According to HISS, near-interfacial V_O defect with one N atom added, a-Al2O3 on a-InGaZnO4 (5.1 Å into the amorphous Al2O3 from interface 1) (remark: one site in one model; shallow levels aren't counted) has a stable charge with the Fermi level at the VBM of amorphous InGaZnO4 of 1 e and a stable charge with the Fermi level at the CBM of amorphous InGaZnO4 of -1 e.

According to HSE06 hybrid DFT, an O vacancy with added H near the interface of amorphous SiO2 on amorphous InGaZnO4 (model 2) (5.7 Å into the amorphous SiO2 from interface 1) (remark: one site in one model; shallow levels aren't counted; the passivant doesn't stay bonded at the defect; its depth differs with its charge) has a stable charge with the Fermi level at the VBM of amorphous InGaZnO4 of 3 e and a stable charge with the Fermi level at the CBM of amorphous InGaZnO4 of 1 e.